DFT results

1. cubic MgTiPtPd [F-43m], neutral missing platinum atom, 32-atom cell: TM DOS near E_F (about ±0.4 eV) 0.740 states/eV per atom